Calculated properties

compound & system & theory & remark & Eb (wall step through the defect, easier direction) [eV] & Eb (wall step through the defect, harder direction) [eV] & overall activation energy for the domain wall to cross the defect, easier direction [eV] & maximum cumulative energy rise as the domain wall passes the defect, harder direction [eV] \\
\hline
W in place of Nb at the 180° domain wall on (11-20) in R3c LiNbO3 & the Y wall, charge +1, defect at (0, 0, 0) of the non-polar parent's rhombohedral cell, one defect per 82 Å² of wall & LDA on r²SCAN+rVV10 geometries & not checked against measurements; uncorrected for its images' field, which can attract the wall & 0.196 & 0.196 & 0.199 & 0.199 \\